harmonic transition-state theory on rev-vdW-DF2 run on dissociation of adsorbed CH3N(CH)CH3 into adsorbed CH3N(C)CH3 and H on the Al/Rh-terminated RhAl(110) surface (remark: this method missed its lab check on barriers) finished: log10 of the forward rate constant in s⁻¹ (200 °C) = 9.3, log10 of the forward rate constant in s⁻¹ (300 °C) = 9.9, log10 of the forward rate constant in s⁻¹ (400 °C) = 10.4, log10 of the backward rate constant in s⁻¹ (300 °C, per site at unit coverages) = 4.8
HSE06 on r²SCAN+rVV10 geometries run on 2H-MoS2 (space group P63/mmc) with Ta replacing 4.17% of the Mo atoms (7.7×10²⁰ cm⁻³), layered crystal in bulk form, neutral dopant superlattice, r2SCAN+rVV10 cell parameters of the undoped host, SOC excluded (remark: not checked against measurements) finished: Fermi level below the valence band edge = 0.390 eV, Fermi level below the conduction band edge = 1.777 eV
r2SCAN run on chlorine interstitial (Cl_i) in amorphous Ga-Zn oxide with Ga:Zn = 2:1, at a site where it rests at charge -1 as a chloride ion, with Cl bonded to Zn at 2.22 Å, Fermi level at the conduction band minimum, against ½Cl2 (remark: a learned potential made the glass; not checked against measurements; one site in one model) finished: formation energy (charge -1) = -1.26 eV
PBEsol run on hydroxylated m-HfO2(-111) with 2.3 terminal and 2.3 bridging OH groups per nm², band of the skeletal bend at W bonded to five F and two O (mixed with the Hf-F stretch of F bonded to Hf and W; the highest in wavenumber of 3 such; one mode per cell) at the reacting site after the step O-H* + WF6 → O-WF5* + HF, cell area 1.3 nm² (remark: not checked against measurements; the product may have lower forms; rough, from few k-points) finished: infrared intensity (per cell, summed over both in-plane directions) = 25 km/mol
RPBE-D3//r²SCAN+rVV10 run on SiH3(NEt2) adsorbed on Si(100)-(2×1), with one OH and one H on each dimer, and every OH on the same side of the row, coverage 0.85 per nm², intact (remark: not checked against measurements) finished: adsorption energy (negative if bound) = -0.62 eV
rev-vdW-DF2 run on reaction Cu(acac)2* → Cu(CH3C(O)CHC(CH2)O)(acac)* + H* on Al-terminated θ-CuAl2(001) precovered with 5.5 C2H5 per nm², 1.83 nm² cell, acac: acetylacetonate (remark: this method missed its lab check on clean surfaces' barriers; the surface itself rearranges; the layer rearranges into a higher form than its reference, and a lower one may exist) finished: energy of the transition state relative to the gas-phase reactant = 0.32 eV
ωB97M-V//ωB97X-D3(BJ) run on gas-phase dissociation AlH2(OtBu) → AlH(OtBu) + H (remark: not checked against measurements) finished: bond dissociation energy at 0 K = 3.65 eV
rev-vdW-DF2 run on indiffusion of atomic oxygen at the aluminum/nickel-terminated NiAl(110) surface, most weakly bound O adatom at a coverage of 10.0 atoms/nm² (7 per cell), the rest remaining adsorbed, from its most stable surface site to its most stable subsurface site within 2.15 Å of the surface (remark: not checked against measurements; the saddle leads to a state with another adatom moved) finished: overall barrier (without zero-point energy) = 1.77 eV, zero-point correction to the barrier = -0.02 eV, rate prefactor (300 °C) = 6.6e+12 s⁻¹
transition-state theory on optB88-vdW//r²SCAN+rVV10 run on OH-terminated amorphous Al2O3 (7.2 OH nm⁻²), reaction [C2H3O2]* + MoF6 → F* + [C2H3O2]MoF5* at a full inhibitor layer of acetic acid (bound by AcOH + OH* → C2H3O2* + H2O; 5.4 per nm²), 1.11 nm² slab cell, gas phase at 10 Pa (remark: not checked against measurements; from a constrained structure, not a true saddle; one patch of a glass that a learned potential made; other bonds change too; the constraint may raise the top; the product can fall back, so it assumes a further step that takes 1 s; the reference layer relaxed to a lower form; the slab has a lower form; with estimated vibrations) finished: log10 of the net rate per site in s⁻¹, ignoring competing reactions (250 °C) = -26.3, log10 of the net rate per site in s⁻¹, ignoring competing reactions (400 °C) = -23.6, log10 of the net rate per site in s⁻¹, ignoring competing reactions (550 °C) = -21.9
optB88-vdW//r²SCAN+rVV10 run on bare Cu(111), full inhibitor layer of phenol (bound by phenol → C6H5O* + ½ H2), 1.48 nm² cell, 4.7 molecules per nm² (remark: r2SCAN+rVV10 missed its lab check on layers' densities and losses; the full layer is bonded otherwise than a lone molecule) finished: mean reaction energy per molecule = -0.62 eV, reaction energy of putting back the most weakly held molecule = -0.77 eV
PBEsol run on tetragonal Re2Al [I4/mmm, no. 139], rhenium-on-aluminum-site plus aluminum monovacancy pair (remark: not checked against measurements) finished: binding energy (positive if they attract) (Al vacancy and Re on Al's site) = 0.25 eV
HISS run on V_O + N near the interface of a-SiO2 on a-InGaZnO4, 0.8 Å into the a-InGaZnO4 from interface 1 (remark: one site in one model; a lower structure may be missing; the passivant doesn't stay bonded at the defect; includes a wider rearrangement of the stack; an unsure charge correction; its depth differs with its charge; not checked against measurements) finished: binding energy (positive if bound) relative to a free N atom (Fermi level at the VBM of amorphous InGaZnO4) = 7.63 eV, binding energy (positive if bound) relative to a free N atom (Fermi level at mid-gap of amorphous InGaZnO4) = 4.08 eV
transition-state theory on optB88-vdW//r²SCAN+rVV10 run on bare TiSi2(001) in the C54 phase, bis(2,4-dimethylpentadienyl)ruthenium adsorbed, 1.57 nm² supercell (remark: not checked against measurements; crowded by its periodic images; includes a rearrangement of the surface; the adsorbed molecule has a nearly broken bond; the slab has a lower form) finished: Arrhenius activation energy of molecular desorption (250 °C) = 3.59 eV, log10 of the rate constant of molecular desorption in s⁻¹ (150 °C) = -24.3, log10 of the rate constant of molecular desorption in s⁻¹ (250 °C) = -16.1, log10 of the rate constant of molecular desorption in s⁻¹ (350 °C) = -10.5, log10 of the rate constant of molecular desorption in s⁻¹ (450 °C) = -6.6
rev-vdW-DF2//r²SCAN+rVV10 run on bare TiN(100) surface, reaction [C4H9S]* + WF6 → F* + [C4H9S]WF5 at a full inhibitor layer of butanethiol (bound by BuSH → C4H9S* + ½ H2; 5.6 per nm²), 1.78 nm² supercell (remark: not checked against measurements; in the adsorbed product the ligand only bridges to the surface; other bonds change too; the reference layer relaxed to a lower form) finished: reaction energy (from the separated reactants to the adsorbed products) = 1.03 eV
r²SCAN+rVV10 run on Hf0.75Zr0.25O2 (polar orthorhombic Pca2₁) doped with Al on 12.5% of the cation sublattice and charge-balanced by vacancies on 3.12% of O sites, mechanically free, single Hf21Zr7Al4O62 SQS, monodomain, long axis as 1, polarization as 3, sign of P taken from the fluorite reference (remark: not checked against measurements) finished: piezoelectric constant e33 = -2.38 C/m², piezoelectric constant e31 = -2.01 C/m², piezoelectric constant e32 = -1.47 C/m², piezoelectric constant e15 = -0.17 C/m², piezoelectric constant e24 = 0.58 C/m²
r²SCAN-D4//ωB97X-D3(BJ) run on gaseous InMe3(PMe3), name: trimethyl(trimethylphosphine)indium (remark: not checked against measurements) finished: vertical ionization energy = 7.76 eV, adiabatic ionization energy = 6.92 eV
BEEF-vdW on rescaled rev-vdW-DF2 geometries run on one Sb-for-Si substitution 1.5 Å deep in IrSi(011) with Si termination, indexed with b < a < c (remark: the same calculation in rev-vdW-DF2 missed its lab check on pure metals; metastable, as the impurity lies lower away from the site; reference state: a whole plane shifted sideways, so it may depend on the slab's size) finished: segregation energy (from the like site 4.5 Å deep, negative if this site is favored) = 0.11 eV
PBEsol on r²SCAN+rVV10 geometries run on anatase TiO2 (110) (bulk I41/amd, free-standing slab, 4 cation layers), nothing adsorbed on either face (remark: not checked against measurements) finished: surface energy (mean of both faces) = 1.04 J/m2, magnitude of the difference between its faces' vacuum levels = 0.00 eV
r2SCAN run on Ga/Nb-codoped ZrO2 in the antipolar Pbca phase, 3.12 cation% Ga and 3.12 cation% Nb, stress-free, Zr30GaNbO64 SQS supercell, one configuration (remark: not checked against measurements) finished: energy relative to the polar Pca21 phase = -3.5 meV per formula unit
RPBE//rev-vdW-DF2 run on reaction Ru(dmbd)(CO)3(g) + 2 CH3CH(CH3)OH(g) → Ru(s) + 2 CH3C(CH3)O(g) + 2 CH3CCH(g) + 3 HCHO(g), dmbd: 2,3-dimethylbutadiene (remark: this method missed its lab check, putting depositions too far uphill) finished: electronic reaction energy = 6.03 eV, reaction free energy with each gas at 1 bar (200 °C) = 2.27 eV, reaction free energy with each gas at 1 bar (300 °C) = 1.60 eV, reaction free energy with each gas at 1 bar (400 °C) = 0.93 eV
rev-vdW-DF2 run on one Ti-for-Al substitution 5.8 Å deep in RuAl(100) with Al termination (remark: this method missed its lab check on pure metals) finished: substitution energy (Ti taken from solid Ti, Al returned to solid Al) = -0.65 eV
LAK on r²SCAN geometries run on amorphous Ga-Zn oxide (Ga:Zn = 1:5), O atom (neighbours Zn at 1.92 Å (which has 3 O), Zn at 1.97 Å (4 O), Zn at 2.13 Å (4 O), Zn at 2.18 Å (5 O); 2.4 Å from the defect) at an O vacancy (charge +1; the missing O was bonded to 1 Ga and 2 Zn; nearest metals Ga at 1.8 Å, Zn at 1.8 Å, Zn at 1.8 Å, Zn at 3.1 Å and Zn at 3.4 Å) (remark: a learned potential made the glass; this form is never the stable one in HSE06) finished: net s spin on the atom (in its PAW sphere) = 0.006 electrons, net p spin on the atom (in its PAW sphere) = 0.057 electrons
PBE0-D3(BJ)//ωB97X-D3(BJ) run on the gas-phase dissociation PhNMe2 → C7H8N (SMILES C[N]c1ccccc1) + CH3, parent molecule: N,N-dimethylaniline (remark: not checked against measurements) finished: bond dissociation energy at 0 K = 2.90 eV
r²SCAN+rVV10 run on amorphous porous organosilicate (SiCOH) with a 2:3 molar ratio of methyl groups to silicon (Si27C18O45H54 structural model), one H2O molecule, static structure, most stable location in one simulation box, center-to-nearest-atom distance in undisturbed glass: 2.43 Å, shortest contact: H···O 1.93 Å (remark: the glass is a bond-switching model) finished: harmonic wavenumber of the guest with the glass held still (7th highest mode) = 160 cm-1, harmonic wavenumber of the guest with the glass held still (8th highest mode) = 140 cm-1, harmonic wavenumber of the guest with the glass held still (9th highest mode) = 60 cm-1